Within GAM, CV2 (No. 166) is found to have a calculated Eg of 0.00 eV. In the lab, VC0.5 (alloy, orthorhombic, Pbcn) shows a band gap of 0 eV (a metal, no gap).
Within optB88-vdW, ITeY (No. 59) (remark: doubtful) is found to have an electron band mass of 0.76 m0.
Within hybrid DFT (HSE06), CrB-type BV (-0.8% [010] uniaxial strain) is found to have a softest optical mode frequency at q = 0 (negative if unstable) of 264.7 1/cm.
Within DFT (r2SCAN), AlInPSb (No. 115) (remark: without LO-TO splitting) is found to have a highest phonon wavenumber at q = 0 (without LO–TO splitting) of 380 1/cm.
CuFr2Li2Po4Zn (No. 21) was studied in PET-MAD-S 1.6 (machine-learned potential), where its V/N equals 33.7 Å^3/atom.
Cd3MgSSe3 (No. 160) (+1% equibiaxial strain in (0001)) was studied in DD-RSH-CAM, where its calculated Eg equals 2.34 eV.
Within hybrid DFT (HSE06), CdMgS2Se2Zn2 (No. 5) (-2.25% biaxial strain in (001), no Poisson relaxation) is found to have a mean nearest-neighbor separation of 2.392 Å, a minimum first-shell distance around Se of 2.445 Å and a longest Se–X distance (X = first-shell neighbor) of 2.593 Å.
NPdV3 (No. 221) was studied in PET-MAD-S 1.6 (machine-learned potential), where its softest optical mode frequency at q = 0 (negative if unstable) equals 180.8 1/cm.
B19 PdTi (No. 51) was studied in DFT (r2SCAN), where its softest optical mode frequency at q = 0 (negative if unstable) equals 78.43 1/cm.
Within PET-OMAD-S (machine-learned potential), Al2BiP (No. 26) (remark: without LO-TO splitting) is found to have a highest phonon wavenumber at q = 0 (without LO–TO splitting) of 415 1/cm.
Au2BaLaSn2 (No. 164) was studied in DFT-PBEsol (remark: without LO-TO splitting), where its highest phonon wavenumber at q = 0 (without LO–TO splitting) equals 156 1/cm.
Within PBEsol+U, NiO3Zr (No. 148) is found to have a magnetic moment per atom of 0.40 Bohr magnetons per atom.
Within PET-OMAD-S+D3(BJ) (machine-learned potential), Cd2Ga2S5 (P-3m1) (on the lattice of Mg2Ga2S5) is found to have a softest optical mode frequency at q = 0 (negative if unstable) of 33.94 1/cm.
Within hybrid DFT (HSE06), AgCo4Nb (No. 216) is found to have a magnetic moment per atom of 1.01 Bohr magnetons per atom.
Cs3NaS (No. 221) was studied in PET-MAD-S 1.6 (machine-learned potential), where its Voigt–Reuss–Hill shear modulus equals 3.59 GPa, its modulus of elasticity (Hill average) equals 9.35 GPa, its elastic stiffness coefficient c11 equals 19.65 GPa, its elastic stiffness coefficient c12 equals 1.98 GPa, its elastic stiffness coefficient c44 equals 1.76 GPa and its Poisson's ratio (Voigt–Reuss–Hill average) equals 0.302.
Within TPSS, Ni3Sb (Pm-3m) is found to have an electronic density of states near the Fermi level (within about 0.2 eV) of 0.883 states/eV per atom and a mean Fermi speed of 2.771 10⁵ m/s.
Within PET-OMAD-S (machine-learned potential), Na2RbS6Sc3 (No. 8) is found to have a bulk modulus B0 of 51 GPa.
C15b Laves phase Cu4MgSn (-2% equibiaxial strain in (001)) was studied in PET-OMAD-S (machine-learned potential) (remark: without LO-TO splitting), where its highest phonon wavenumber at q = 0 (without LO–TO splitting) equals 325 1/cm.
C4GeMoW2 (No. 156) was studied in r2SCAN+rVV10, where its V/N equals 12.5 Å^3/atom.
Within DFT (r2SCAN), Ca2KP2Rb (No. 99) (lattice fixed to that of RbKCa2As2) is found to have a calculated Eg of 1.82 eV.
Within HISS, P2PbZn (No. 122) (+1% equibiaxial strain in (001)) is found to have a V/N of 23.7 Å^3/atom.
Within r2SCAN+D3(BJ), InAl5As3P3 (P3m1) (-1% biaxial strain in the (0001) plane) is found to have a calculated Eg of 0.82 eV.
Within PET-OMAD-S (machine-learned potential), Ga4NP3 (No. 8) is found to have an isotropic aggregate VP of 5.955 km/s, a transverse sound velocity vt of the polycrystalline aggregate of 3.371 km/s and an elastic-constant Debye temperature TD of 428.4 K.
Within DFT-PBEsol, CNZr2 (No. 141) is found to have an electronic density of states near the Fermi level (within about 0.2 eV) of 0.239 states/eV per atom.